NaAgLu₂O₄ in No. 119 by rSCAN => calculated band gap 0.86 eV
InSe, sheet, +1% biaxial strain in its plane by HSE => calculated band gap 2.04 eV